First-principles data

compound  system  theory  remark  result
the aqueous reaction HF + [In(OH)3(NH2)]⁻ → NH3 + [InF(OH)3]⁻  undissociated molecules at 1 mol/L in pure water, no explicit solvent  ωB97M-V/C-PCM//B3LYP-D4  checked against only a few measurements; continuum solvation is poor at so high a charge  Gibbs energy of reaction at 25 °C -98.5 kJ/mol
aqueous reaction with reactants HF and SiH(SiH3)3 and products SiHF(SiH3)2 and SiH4  purely implicit solvation in pure water, undissociated molecules at 1 M  DLPNO-CCSD(T)/CBS//B3LYP-D4 plus ωB97M-V/SMD solvation  checked against only a few measurements; the continuum hydrates HF too weakly  Gibbs energy of reaction at 25 °C -84.6 kJ/mol
aqueous reaction with reactants CH3C(O)OOH and GeHF(GeH3)2 and products CH3COOH and GeF(OH)(GeH3)2  purely implicit solvation in pure water, undissociated molecules at 1 M  ωB97M-V/SMD//B3LYP-D4  checked against only a few measurements  Gibbs energy of reaction at 25 °C -379.3 kJ/mol; electronic energy of reaction -388.7 kJ/mol
aqueous reaction with reactants HF and GeF2(SiH3)2 and products GeF3(SiH3) and SiH4  purely implicit solvation in pure water, undissociated molecules at 1 M  r²SCAN-D4/SMD//B3LYP-D4  checked against only a few measurements; the continuum hydrates HF too weakly  Gibbs energy of reaction at 25 °C -57.0 kJ/mol
aqueous reaction with reactants H2O2 and SiH(GeH3)(SiH3)2 and products H2O and Si(OH)(GeH3)(SiH3)2  purely implicit solvation in pure water, undissociated molecules at 1 M  LC-ωPBE-D3(BJ)/SMD//B3LYP-D4  checked against only a few measurements  Gibbs energy of reaction at 25 °C -393.6 kJ/mol
aqueous reaction with reactants H2O2 and Si(OH)(OSiH3)3 and products H2O and Si(OOH)(OSiH3)3  purely implicit solvation in pure water, undissociated molecules at 1 M  ωB97M-V/SMD//B3LYP-D4  checked against only a few measurements  Gibbs energy of reaction at 25 °C 24.6 kJ/mol; electronic energy of reaction 11.9 kJ/mol
aqueous reaction with reactants NH2OH and Si(OH)4 and products Si(OH)3(ONH2) and H2O  purely implicit solvation in pure water, undissociated molecules at 1 M  DLPNO-CCSD(T)/CBS//B3LYP-D4 plus ωB97M-V/SMD solvation  checked against only a few measurements  Gibbs energy of reaction at 25 °C 12.8 kJ/mol
aqueous reaction with reactants HBr and GaCl2(SbH2)(H2O) and products GaBrCl2(H2O) and SbH3  purely implicit solvation in pure water, undissociated molecules at 1 M  PBE0-D3(BJ)/SMD//B3LYP-D4  checked against only a few measurements  Gibbs energy of reaction at 25 °C -48.6 kJ/mol